DFT results

[r²SCAN] monoclinic Cd6BeNiCr16S32(112) slab (Cm) (remark: may be polar): surface energy per unit area = 0.91 J/m²